HSE06 predicts that Li2MnCl4 (Imma) has a magnitude of the largest Mn magnetic moment within atomic spheres of 4.49 μ_B.
r2SCAN shifted to the HSE06 gap predicts that Li2BiSbSe4 (P2/m) has a calculated absorption onset relative to the band gap of 0.44 eV, an energy at which direct absorption first reaches 10 per micrometre of 2.22 eV, an α_direct at λ = 589 nm of 7.7 per μm and a η_max of an ideal 0.5 μm thick solar cell (direct transitions only) of 23.5 %.
r2SCAN gives SrRh2F11 (I4/mcm) an effective density of states in the valence band at 300 K of 8.2e+20 cm⁻³, a splitting between the top valence band and the next same-spin band of 0.02 eV and an absolute energy difference between the majority- and minority-spin VBMs of 0.40 eV.
r2SCAN gives K2Sc2SnO6 (C2/m) an average volume per atom of 14.9 Å3/atom.
r2SCAN gives Cr2As (P-62m) a plasma frequency of 2.95 eV, a root-mean-square Fermi velocity of 3.66 ×10⁵ m/s, a figure of merit ρ0λ of 23.1 ×10⁻¹⁶ Ω m², a min. plasma freq. of 1.58 eV, a Drude plasma energy (maximum over directions) of 4.61 eV and a ρλ along the most favorable axis of 10.7 ×10⁻¹⁶ Ω m².
r2SCAN predicts that BaLa2FeN4 (Cmcm) has a modulus of the lanthanum nuclear quadrupole coupling e²Qq/h of 27.7 MHz, a max. NQR freq. (La) of 5.92 MHz, a zz component of the Fe electric-field-gradient tensor in its principal axis system of -5.09 ×10²¹ V/m² and a Fe quadrupolar asymmetry parameter ηQ of 0.38.
r2SCAN gives HgZnGeS4 (I-4) a calculated lowest direct bandgap including spin-orbit interaction of 1.79 eV.
r2SCAN+rVV10 shifted to the HSE06 gap predicts that Sr4AsSe2Cl (I4/mmm) has a calculated absorption onset relative to the band gap of 0.07 eV, an energy at which direct absorption first reaches 10 per micrometre of 2.85 eV, an α_direct at λ = 589 nm of 2.0 per μm and a η_max of an ideal 0.5 μm thick solar cell (direct transitions only) of 22.2 %.
r2SCAN+rVV10 gives C6H8Cl2CuN4 (P-1) a single-crystal elastic constant C24 of 8.3 GPa, a single-crystal elastic constant C25 of -0.5 GPa, a single-crystal elastic constant C26 of 1.5 GPa, a single-crystal elastic constant C34 of 3.4 GPa, a single-crystal elastic constant C35 of -1.4 GPa and a single-crystal elastic constant C36 of -1.5 GPa.
r2SCAN predicts that FePd6Cu2 (Fmmm) has an average volume per atom of 13.9 Å3/atom.
r2SCAN+rVV10 predicts that BaAg2Se2 (P-3m1) has a silver 4d occupation number per atom of 9.9, an occupied Ag 4d band centre relative to the VBM of -3.49 eV, a barium 5p occupation number per atom of 6.0, an occupied Ba 5p band centre relative to the VBM of -12.74 eV, a selenium 4p occupation number per atom of 5.2 and an occupied Se 4p band centre relative to the VBM of -2.46 eV.
r2SCAN gives MgNi3Rh3P4 (P-6m2) a minimum nickel–phosphorus bond distance d_min of 2.20 Å, a minimum rhodium–phosphorus bond distance d_min of 2.32 Å and a minimum magnesium–phosphorus bond distance d_min of 2.74 Å.
r2SCAN+U predicts that Ba3U2NpO9 (P-3m1) has a minimum neptunium–oxygen bond distance d_min of 2.22 Å, a minimum uranium–oxygen bond distance d_min of 2.23 Å and a minimum barium–oxygen bond distance d_min of 3.13 Å.
r2SCAN+U+rVV10 predicts that MoO(OH) (P21/m) has a molybdenum 4d occupation number per atom of 4.1, an occupied Mo 4d band centre relative to the VBM of -2.84 eV, an oxygen 2p occupation number per atom of 5.0, an occupied O 2p band centre relative to the VBM of -4.48 eV, a hydrogen 1s occupation number per atom of 0.3 and an occupied H 1s band centre relative to the VBM of -7.90 eV.
r2SCAN+rVV10 predicts that Y8NTe3S3 (R-3m) has an average volume per atom of 25.1 Å3/atom.
r2SCAN + SOC gives MgIrTlH6 (P312) a r2SCAN gap with SOC of 1.76 eV.
r2SCAN predicts that Ba3In2Ge3 (Cmcm) has a minimum indium–germanium bond distance d_min of 2.80 Å and a minimum barium–germanium bond distance d_min of 3.25 Å.
r2SCAN predicts that CuAg4Au4 (I4/mmm) has an interband contribution to ε2 at 3 eV of 5.1 and an interband contribution to ε2 at 5 eV of 4.5.
r2SCAN+U gives BaCu8Mg2V6O26 (Pm) a total magnetic moment per atom of 0.00 μ_B/atom.
r2SCAN + SOC predicts that CsK2Au3P2 (R-3m) has a valence-band spin splitting of 0.00 meV, a spin-splitting parameter α of the valence band of 0.00 eV Å, a conduction band spin-splitting energy of 0.00 meV and a CB spin-splitting coefficient α of 0.00 eV Å.
r2SCAN+rVV10 predicts that K2AuCl4 (P4/mmm) has a minimum gold–chlorine bond distance d_min of 2.43 Å and a minimum potassium–chlorine bond distance d_min of 3.21 Å.
r2SCAN+U gives FeTa2O6 (P42/mnm) an electron eff. mass (ab plane) of 2.8 m0 and a me* along c of 1.1 m0.
r2SCAN gives Er4Co3Ga16 (P4/mmm) a L* value of 80, an a* value of 0.00, a CIELAB b* (+ yellow, − blue) of 0.00 and a metric chroma C*ab of 0.00.
r2SCAN shifted to the HSE06 gap gives CaHf(AsO4)2 (I-4m2) an ordinary refractive index at 589 nm of 1.82 and a refractive index along the c axis at 589 nm of 1.94.
r2SCAN gives Rb6MgO4 (P6_3mc) a hole effective mass in the ab plane of 4.3 m0 and an effective hole mass along the crystallographic c axis of 3.0 m0.
r2SCAN predicts that GaZrSe (I4/mmm) has a selenium 4p occupation number per atom of 4.5 and an occupied Se 4p band center relative to the Fermi level of -3.80 eV.
r2SCAN predicts that Y4MgAl12 (Im-3m) has a calculated energy band gap of 0.00 eV.
r2SCAN+U+rVV10 predicts that Ti3SCl7 (P3) has a saturation magnetization of 0.14 T.
r2SCAN gives Hf6GeBi2 (P-62m) a modulus of the bismuth nuclear quadrupole coupling e²Qq/h of 40.1 MHz and a max. NQR freq. (Bi) of 6.68 MHz.
r2SCAN+rVV10 gives Cm4BCl5 (C2/m) a Cm–B nearest-neighbor distance of 2.52 Å and a Cm–Cl nearest-neighbor distance of 2.80 Å.
r2SCAN predicts that CaLa3Ir (P-1) has a total magnetic moment per atom of 0.09 μ_B/atom.
r2SCAN gives AgPbF4 (I4/mcm) a bulk modulus B0 of 67 GPa.